Calculated properties

With RPBE//rev-vdW-DF2, we obtain for IrCl(CO)(ads) → Ir(CO)(ads) + Cl(ads) on Si-terminated IrSi(011) (axes b < a < c) an intrinsic activation energy of the surface step, from the adsorbed reactant of 0.38 eV. With r2SCAN, we obtain for the complex formed by a N interstitial and C on a lattice site in elemental silicon (charge 0, C1 symmetry) a mean bond length d_N–Si from the defect N to its 3 nearest Si atoms (64-atom host supercell, 1×1×1 k-mesh) of 1.768 Å, a mean bond length d_C–Si from the defect C to its 2 nearest Si atoms (64-atom host supercell, 1×1×1 k-mesh) of 1.951 Å and a total spin moment m_spin of 1 Bohr magnetons. Calculations on polar orthorhombic Hf0.5Zr0.5O2 (space group 29) with cation-site Gd at 6.25% and compensating O vacancies on 1.56% of the O sublattice ((001) film at 0% biaxial strain, one quasi-random Hf15Zr15Gd2O63 cell, uniform polarization reversal with oxygen crossing the cation planes, through Pbcm) with r2SCAN (remark: the same calculation in r2SCAN+rVV10 missed its lab check; real films switch at far lower fields) yield an E_c (intrinsic, max. path slope, forward) of 17.9 MV/cm and an E_c (intrinsic, max. path slope, backward) of 17.3 MV/cm. Calculations on random substitution of silicon by molybdenum in cubic trimolybdenum silicide (Pm-3n) (6.2 per 100 lattice sites, or 25% of the Si sites, atoms at rest, averaged over directions) with PBEsol + Kubo-Greenwood (remark: not checked against measurements) yield a residual electrical resistivity of 71.9 uOhm cm and a specific residual resistivity of the defects ρ_0/c of 12 μΩ cm per % of sites. Calculations on the gas-phase reaction Si(nPr)Cl3 + HF → Si(nPr)FCl2 + HCl with transition-state theory on PBE0-D3(BJ) (remark: not checked against measurements; the barrier from the reactants' complex may be much higher) yield a base-10 logarithm of the per-molecule reaction rate in s⁻¹ at 200 °C and p(co-reactant) = 100 Pa of -10.0, a base-10 logarithm of the per-molecule reaction rate in s⁻¹ at 300 °C and p(co-reactant) = 100 Pa of -7.8 and a base-10 logarithm of the per-molecule reaction rate in s⁻¹ at 400 °C and p(co-reactant) = 100 Pa of -6.2. Calculations on perovskite SrTiO3 with 4 Ca for Sr in 8 formula units (one quasi-random cell, (001) film clamped to the lattice of SrRuO3, space group Pm) with r2SCAN+rVV10 (remark: not checked against measurements; for one orientation of the dopants) yield a CN_eff(Ca) of 8.1, a maximum Ca displacement from the ideal position of 0.51 Å, an average Ti bond length of 1.937 Å, a shortest bond distance involving titanium of 1.817 Å, a CN_eff(Ti) of 5.5 and a maximum Ti displacement from the ideal position of 0.21 Å. With RPBE ΔSCF on r2SCAN+rVV10 geometries, we obtain for a surface Pt atom (bonded to 9 Pt, and to Mo of the adsorbate; level with the adsorbate-free surface's top heavy atom) beside the adsorbed product of the step MoO2Cl2 → MoO2Cl* + Cl* on clean Pt(111) (coverage 0.94 per nm²) (remark: its lab check passed, but had no case like this; the program warned about the relaxation's electronic state; the product may have lower forms) a Pt 4f7/2 binding energy (referenced to the Fermi level, calibrated to one measured line) of 70.70 eV and a Pt 4f7/2 CLS relative to the substrate component of -0.37 eV. With r2SCAN-D4/SMD//B3LYP-D4, we obtain for the aqueous cleavage of the Si-O bond of Si(C3H7)(OH)2-OSiH3 (a cluster model of a low-k film or a silane's monolayer) by water (3 further explicit waters, in pure water, associative path) (remark: this method missed its lab check; in ωB97M-V/SMD it lies below a neighboring minimum, so is no barrier from that side) a relative Gibbs free energy of TS1 (Si-O bond forming and 2 H transfers, 25 °C, separated reactants set to zero) of 86.9 kJ mol⁻¹. With r2SCAN, we obtain for an O atom (neighbours Zn at 1.98 Å (which has 4 O), In at 2.08 Å (5 O), In at 2.14 Å (6 O); 3.71 Å from the defect) at an O vacancy holding one H (charge 0; as H on metal; the missing O was bonded to 3 Ga; nearest metals Ga at 1.8 Å, Ga at 2.0 Å, Ga at 2.3 Å, In at 2.9 Å and Zn at 3.1 Å) in non-crystalline In–Ga–Zn oxide with [In]:[Ga]:[Zn] = 1:4:1 (remark: a learned potential made the glass; the structure isn't a minimum in HSE06; this form is never the stable one in HSE06) a local s spin magnetization inside the PAW sphere of 0.007 electrons and an atomic p spin population (PAW sphere) of 0.076 electrons. Calculations on a freestanding (210)-oriented antipolar Pbca Hf0.5Zr0.5O2 thin film with a thickness of 5 cation layers (indexed on a 10.0 × 5.2 × 5.1 Å cell, Hf and Zr in alternate planes, bare) with r2SCAN+rVV10 (remark: not checked against measurements) yield a magnitude of the in-plane cation off-centering relative to the anions at the slab center of 0.023 Å and an out-of-plane polar displacement of cations relative to anions at the film centre (magnitude) of 0.002 Å. Calculations on the complex formed by a N vacancy and Al on the Si site in sinoite (disilicon dinitride oxide) (charge 0, atom: N with 2 Si at 1.69 to 1.70 Å and 1 Al at 1.78 Å, 1.8 Å from the defect) with r2SCAN yield a ground-state Bader charge of N of -2.32 e and a Bader charge difference Δq of N (defective minus pristine crystal) of -0.01 e. With a collision-limit estimate on CCSD(T)//PBE0-D3(BJ), we obtain for the gas-phase reaction AlF(OH)2 → Al(OH)2 + F (remark: not checked against measurements) a common logarithm of an upper bound on the high-pressure-limit rate constant in s⁻¹ at 200 °C of -55.7, a common logarithm of an upper bound on the high-pressure-limit rate constant in s⁻¹ at 300 °C of -43.0 and a common logarithm of an upper bound on the high-pressure-limit rate constant in s⁻¹ at 400 °C of -34.1. With HSE06 + Boltzmann transport with a constant relaxation time, we obtain for SrNbO3 (Pnma) (r2SCAN structure, axes a < c < b) (remark: the same calculation in r2SCAN missed its lab check on Hall coefficients for a constant mean free path) a weak-field ordinary Hall coefficient at 295 K with the magnetic field along the a axis of -3.03 ×10⁻¹⁰ m³/C, an initial slope dρ_H/dB of the ordinary Hall resistivity for B ∥ b at 295 K (negative if electron-like) of -2.94 ×10⁻¹⁰ m³/C, an ordinary weak-field Hall coefficient at 295 K with the field along the c axis (negative for electron-like carriers) of -3.00 ×10⁻¹⁰ m³/C and a direction-averaged initial slope dρ_H/dB of the ordinary Hall resistivity at 295 K (negative if electron-like) of -2.99 ×10⁻¹⁰ m³/C. Calculations on an O vacancy (charge +1; the missing O was bonded to 1 Ga and 3 Zn; nearest metals Ga at 1.6 Å, Zn at 2.0 Å, Zn at 2.2 Å, Zn at 2.3 Å and Zn at 3.2 Å) in amorphous Ga-Zn oxide (Ga:Zn = 1:2) with r2SCAN (remark: not checked against measurements; a learned potential made the glass; this form is never the stable one in HSE06) yield a square root of the second central moment of the full EPR spectrum due to In, Ga and H hyperfine interactions of 66.3 mT, a square root of the second central moment of the full EPR spectrum due to In, Ga and H hyperfine interactions without the nucleus contributing most of 4.4 mT and a normalized participation ratio of the spin density (~160-atom cell) of 0.046. With PBEsol (partly with r2SCAN force constants) + T-matrix and Boltzmann transport, we obtain for Co on the Al site in aluminium nitride (charge -1, 3 unpaired electrons, no free-carrier scattering, averaged over directions) (remark: the same calculation in r2SCAN missed its lab check on dopants that give free carriers; the defect's scattering is probably a little low; leaves out scattering by the defect's spin or reorientation) a critical defect concentration for a 10% drop in κ_L at 300 K of 5.1e+18 cm⁻³ and a critical defect concentration for a 50% drop in κ_L at 300 K of 8.9e+19 cm⁻³. Calculations on a (2 1 1)-oriented surface of tetragonal diplatinum silicide (I4/mmm) (outer planes as cut: Si/Pt/Pt/Si at depths of 0.0/0.4/1.3/1.7 Å, axes: 4.0 × 4.0 × 6.0 Å) with RPBE//rev-vdW-DF2 (remark: not checked against measurements) yield a specific surface energy (at mid-range chemical potentials) of 1.5 J m⁻². With harmonic transition-state theory on r2SCAN+rVV10//rev-vdW-DF2, we obtain for the reaction TiNBr2* + H* → TiNBr* + HBr* on the N/Ti-terminated TiN(100) surface (remark: the same calculation in rev-vdW-DF2 missed its lab check on barriers; freeing the products takes more than this barrier; only an estimate, as no saddle converged; a reactant or product has no intact minimum) a lg(k_f/s⁻¹) at 200 °C, site-normalised, unit coverages of -11.5, a lg(k_f/s⁻¹) at 300 °C, site-normalised, unit coverages of -7.0 and a lg(k_f/s⁻¹) at 400 °C, site-normalised, unit coverages of -3.8. With HSE06 on r2SCAN geometries, we obtain for an O atom (bonded to 1 In and 3 Zn; 3.12 Å from the defect) at interstitial H (charge -1; as H on metal; nearest metals Zn at 1.6 Å, In at 2.1 Å, Zn at 2.6 Å, Zn at 3.2 Å and Zn at 3.2 Å) in amorphous In-Zn oxide (In:Zn = 1:5) (remark: such values missed their lab check; a learned potential made the glass; usually not the lowest form at this charge) an oxygen-17 quadrupolar coupling C_Q of -1.52 MHz. With scalar-relativistic LDA, we obtain for an isolated pair of neutral Sr atoms (lowest electronic state found, classical scattering by the repulsive part of the potential, by centre-of-mass energy) (remark: not checked against measurements) a momentum-transfer cross section at 100 eV of 5.21 Å², a momentum-transfer cross section at 300 eV of 3.11 Å², a momentum-transfer cross section at 1000 eV of 1.59 Å² and a momentum-transfer cross section at 3000 eV of 0.829 Å². With a mean-field microkinetic model on optB88-vdW//rev-vdW-DF2 (worse than guessing on published processes), we obtain for thermal ALD of Mo on Mo(110) from Mo(CH2CHCH2)Cp(CO)2, then O2, then H2 (doses: 10 Pa for 2 s then 100 Pa for 10 s then 100 Pa for 10 s, with 5 s purges) (remark: this model missed its lab check; the precursor already loosens a ligand as it lands; the model has no sink for the precursor's carbon, so any that stays limits growth; no sign that the precursor is stable; saturation is unsure, as dense layers rebuild the surface) a maximum ALD window temperature in a 50–400 °C scan of 400 °C. Calculations on ε-Cu3Sn (Pmmn) (r2SCAN structure, axes a < c < b) with HSE06 + Boltzmann transport with a constant mean free path (remark: the same calculation in r2SCAN missed its lab check) yield a Hall carrier density at 295 K from the absolute value of the average Hall coefficient of 5.03 ×10²² cm⁻³ and a 295 K Hall mobility per nm of MFP of 1.25 cm² V⁻¹ s⁻¹. With ωB97M(2)//PBE0-D3(BJ), we obtain for the gas-phase reaction SiCl4 + NH3 → SiCl3(NH2) + HCl (remark: not checked against measurements; the barrier from the reactants' complex may be much higher) a single-step enthalpy barrier at 298 K from separated reactants of 75.6 kJ mol⁻¹. Calculations on the reaction O-H* + Ta(NMe2)5 → O-Ta(NMe2)4* + HNMe2 (Ta(NMe2)5 = pentakis(dimethylamido)tantalum) at a full inhibitor layer of acetic acid (bound by AcOH + OH* → C2H3O2* + H2O; 3.4 per nm²) on amorphous SiO2 with 4.1 OH per nm² (1.45 nm² cell) with r2SCAN+rVV10 (remark: one patch of a glass that a learned potential made; the slab has a lower form) yield a r‡(H–N) for the reacting atoms of 1.01 Å, a r‡(Ta–O) for the reacting atoms of 2.58 Å, a r‡(O–H) for the reacting atoms of 2.17 Å and a r‡(Ta–N) for the reacting atoms of 2.97 Å. Calculations on a Ga atom (neighbours O at 1.86, 1.87 and 1.94 Å; H at 2.19 Å; nearest metal Zn at 2.72 Å; 1.88 Å from the defect) with the most spin in its sphere at an O vacancy holding one H (charge 0; as H on metal; the missing O was bonded to 2 In and 1 Ga; nearest metals Zn at 1.7 Å, Ga at 1.9 Å, In at 2.4 Å, In at 2.5 Å and In at 3.8 Å) in non-crystalline In–Ga–Zn oxide with [In]:[Ga]:[Zn] = 1:2:1 with HSE06 on r2SCAN geometries (remark: a learned potential made the glass; it may ionize in a larger cell; this form is never the stable one in HSE06) yield a local s spin magnetization inside the PAW sphere of 0.132 electrons, an atomic p spin population (PAW sphere) of 0.093 electrons and a local d spin magnetization in the PAW sphere of 0.006 electrons. Calculations on the gas-phase abstraction Ir(EtCp)(cod) + H → Ir(cyclo[CH2CH2CHCHCH2CHCHCH])(EtCp) + H2 (cod: 1,5-cyclooctadiene) with ωB97X-D3(BJ) yield an entropy of reaction at 298 K and 1 bar of 26.1 J/(mol K) and a ZPE correction to ΔH_rxn of -11.7 kJ mol⁻¹. With LAK on r2SCAN geometries, we obtain for an O atom (bonded to 2 In, 1 Ga and 1 Zn; 3.97 Å from the defect) at interstitial H (charge +1; as a hydroxyl; nearest metals Zn at 2.5 Å, Zn at 2.6 Å, Zn at 2.6 Å, In at 2.7 Å and In at 3.2 Å) in InGaZnO4 (amorphous, low density, 5.24 g/cm³) (remark: such values missed their lab check; a learned potential made the glass; includes a lasting rearrangement of the glass) an oxygen-17 quadrupolar coupling C_Q of 3.59 MHz. With ωB97X-D3(BJ), we obtain for the post-reactive complex in the gas-phase abstraction reaction of SiHCl3 with NH2 to give SiCl3 and NH3 (doublet) a ΔS(298 K, 1 bar) relative to separated reactants of -121.3 J/(mol K), a bond length d_Si–N of the additional bond between the two reacting species of 2.42 Å, a Mayer bond order of the additional Si–N bond between the two reactants of 0.28, a Hirshfeld group charge Q of the atoms originating from the first reactant of -0.08 e and a fragment spin population of reactant 1 of 0.88. With ωB97M-V/SMD//B3LYP-D4, we obtain for the aqueous cleavage of the Si-O bond of Si(OH)3-OSiF3 (a cluster model of SiO2) by HF with H3O⁺ (3 further explicit waters, etchant at 1 mol/L, its parts already together, associative path) (remark: this method missed its lab check) a complexation free energy at 25 °C (reactant complex minus separated reactants) of 27.4 kJ mol⁻¹, a free energy of TS1 (Si–F formation with H transfer) relative to the isolated reactants at 25 °C of 46.9 kJ mol⁻¹, a ΔG(INT) vs. separated reactants (adduct, 25 °C) of 20.6 kJ mol⁻¹, a ΔG(separated reactants → TS2) for Si–O bond cleavage with transfer of hydrogen at 25 °C of 35.4 kJ mol⁻¹ and a G(product complex) − G(separated reactants) at 25 °C of 13.1 kJ mol⁻¹. Calculations on an O atom (bonded to 3 In and 1 Ga; 2.63 Å from the defect) at an O vacancy holding two H (charge +2; as one H on metal and a hydroxyl; the missing O was bonded to 2 In and 2 Zn; nearest metals In at 2.2 Å, In at 2.6 Å, Zn at 2.7 Å, Zn at 3.0 Å and In at 3.8 Å) in non-crystalline In–Ga–Zn oxide with [In]:[Ga]:[Zn] = 2:1:2 with HSE06 on r2SCAN geometries (remark: such values missed their lab check; a learned potential made the glass; the structure isn't a minimum in HSE06) yield an oxygen-17 quadrupolar coupling C_Q of 3.03 MHz. Calculations on Cl on the C site in 3C-carborundum (charge +1, no free-carrier scattering, 1e20 defects/cm³) with r2SCAN + T-matrix and Boltzmann transport (remark: this method missed its lab check on dopants that give free carriers; the defect's scattering is probably a little low; may not be converged in the phonon mesh) yield a phonon thermal conductivity at 200 K of 355 W m⁻¹ K⁻¹, a phonon thermal conductivity at 400 K of 182 W m⁻¹ K⁻¹ and a phonon thermal conductivity at 600 K of 128 W m⁻¹ K⁻¹. Calculations on a C atom (bonded to H, N and C; one of 2 alike) of intact adsorbed pyridine on clean GaAs(110) slab (coverage 0.74 per nm²) with r2SCAN ΔSCF on r2SCAN+rVV10 geometries (remark: not checked against measurements) yield an initial-state part of the C 1s shift (relative to C bonded to H, N and C in gaseous pyridine) of 1.76 eV. With r2SCAN + Boltzmann transport with electron-phonon scattering, we obtain for cubic ZrCu2Cd (Fm-3m) (remark: this method missed its lab check on Hall coefficients for a constant mean free path) an ordinary Hall coefficient for ω_cτ ≪ 1 at 295 K (R_H < 0 for electrons) of 1.72 ×10⁻¹⁰ m³/C and a Hall mobility limited by electron-phonon scattering at T = 295 K of 11 cm² V⁻¹ s⁻¹.